Simulation summary

Calculations on Cu$_3$FeRh$_4$O$_9$ (copper iron rhodium oxide) (space group Cmc2$_1$) with r2SCAN+U yield a largest atomic moment of 3.80 μB, a magnetisation of 0.00 T and a lead of parallel spins over the best other order of -162 meV per magnetic atom.